First-principles data

| Formula | Case | Theory | Remark | Quadrupole coupling eQVzz/h of ²⁷Al [MHz] | Field-gradient asymmetry η | Net spin on the atom (in its Voronoi cell) [electrons] |
|---|---|---|---|---|---|---|
| α-Al2O3 | Mg replacing Al complexed with the H interstitial, charge -1, spin 1/2, about C3 symmetry, nucleus: Al with 6 O at 1.86 to 1.98 Å, 2.77 Å from the atom with the most spin, mean of 3 alike | HSE06 | this charge is never the stable one | -3.86 | 0.36 | -0.001 |